low-density amorphous InGaZnO4 (5.24 g/cm³), mean spectrum of 8 random O atoms, quenched structure 4, no defects, broadening of 1 eV, energy axis shifted so the ZnO peak matches experiment / r2SCAN with a full core hole (remark: not checked against measurements; a learned potential made the glass) / peak cross-section of the O K-edge absorption (the only peak) 0.97 Mb